DFT-HSE06 gives free-standing single layer of 1T-HfSe₂ with one adsorbed selenium atom (remark: depends on the cell's size; not checked against measurements) a binding energy of the free neutral atom to the sheet (positive if bound) of 1.45 eV.
a collision-limit estimate on CCSD(T)//PBE0-D3(BJ) with Lindemann falloff gives the gas-phase reaction MoCp(CO)2(NO) → MoCp(CO)2 + NO (remark: not checked against measurements; a ground state's spin is unsure) a log₁₀ k_ub (s⁻¹), upper bound at T = 300 °C and p(N₂) = 100 Pa of -12.9.
transition-state theory on r2SCAN+rVV10 gives the reaction N-GaMe2* + NH3 → N-GaMe(NH2)* + CH4 (co-reactant's ligand exchange; following N-H* + GaMe3 → N-GaMe2* + CH4; the grafted Ga is bonded to one N and one NH2 of the surface) on β-Si₃N₄(0001), surface coverage 6.0 NH₂ nm⁻² and 6.0 NH nm⁻² (periodic surface cell, 1.50 nm²) (remark: this method missed its lab check on barriers) a log10 of the rate in s⁻¹ per unoccupied site for gas-phase reactant at 1 Torr crossing the barrier at 100 °C of -10.9, a log10 of the rate in s⁻¹ per unoccupied site for gas-phase reactant at 1 Torr crossing the barrier at 200 °C of -7.7, a log10 of the rate in s⁻¹ per unoccupied site for gas-phase reactant at 1 Torr crossing the barrier at 300 °C of -5.6, a log10 of the rate in s⁻¹ per unoccupied site for gas-phase reactant at 1 Torr crossing the barrier at 400 °C of -4.1, a common logarithm of the rate constant in s⁻¹ for the adsorbed reactant to cross the barrier at 100 °C of -6.1 and a common logarithm of the rate constant in s⁻¹ for the adsorbed reactant to cross the barrier at 200 °C of -1.8.
r2SCAN+rVV10 gives the reaction Hf-N + NH3 → Hf-NH2 + H-N of one molecule with one Hf-N bond in Hf₂Si₂O₅N₂ with an amorphous structure (for a single site chosen for its low-energy transition state, bond length 2.06 Å, the Hf under attack bound to 3 O and 2 N and the departing N to 4 Hf, Hf–N–Hf angles to the bond 94°, 103° and 136°) (remark: a learned potential made the glass) a zero-point energy correction to the pre-reaction complex energy (relative to the free gas and the empty glass) of 0.13 eV.